[PBEsol] 2H-AlP, P-site Sb, 1 in 18: substitution energy E_sub = 1.34 eV
[PBE] B1 ScN(110) slab, 11.2 Å film: surface energy per unit area = 2.72 J m-2
[r2SCAN] Cd₃In intermetallic (R3̄m, #166), (101̄0)-oriented surface, 4.8 Å film: vacuum work function = 3.89 eV
[PBE+U] MnPtSe₃S, ultrathin sheet (remark: doubtful: it includes the strain energy of another functional's geometry): mixing energy relative to isostructural MnPtS₄ and MnPtSe₄ sheets = 3.145 meV/atom